First-principles data

elemental silicon [Fd-3m], (100) equi-biaxial tensile straining with free Poisson relaxation perpendicular to the plane by r²SCAN → energy relative to the unstrained crystal at 19.5% in-plane biaxial strain 559.5 meV atom⁻¹, energy relative to the unstrained crystal at 20% in-plane biaxial strain 577.2 meV atom⁻¹
aluminium nitride [P63mc], ordered alloy with Si substituting for 1 of 8 N atoms, hexagonal wurtzite, P3m1-symmetric Al8N7Si cell with no net charge, stretched along [0001], free of lateral and shear stress by r²SCAN (remark: run without spin, though a magnetic state lies lower at the highest stress) → E_strain at tensile strain ε = 10.4% 105.1 meV atom⁻¹, E_strain at tensile strain ε = 10.7% 110.8 meV atom⁻¹, E_strain at tensile strain ε = 11% 115.6 meV atom⁻¹
gallium(III) nitride [P63mc], ordered alloy with In substituting for 1 of 2 Ga atoms, wurtzite-type, uncharged GaInN2 cell with P3m1 symmetry, In ordered into full (0001) monolayers, shear plane (10-10), shear direction [-12-10], stress-free in all other components by r²SCAN → E_strain at shear strain γ = 1.4% 0.6 meV atom⁻¹, E_strain at shear strain γ = 3.5% 3.8 meV atom⁻¹, E_strain at shear strain γ = 7% 15.2 meV atom⁻¹, E_strain at shear strain γ = 10.5% 33.6 meV atom⁻¹, E_strain at shear strain γ = 14% 58.1 meV atom⁻¹, E_strain at shear strain γ = 17.5% 87.9 meV atom⁻¹
carborundum [P63mc], 4H, loaded perpendicular to the (11-20) planes, transverse cell dimensions clamped by r²SCAN → E_strain at tensile strain ε = 1.2% 2.3 meV atom⁻¹, E_strain at tensile strain ε = 3% 14.4 meV atom⁻¹, E_strain at tensile strain ε = 6% 54.4 meV atom⁻¹, E_strain at tensile strain ε = 9% 115.7 meV atom⁻¹, E_strain at tensile strain ε = 12% 194.0 meV atom⁻¹, E_strain at tensile strain ε = 15% 285.4 meV atom⁻¹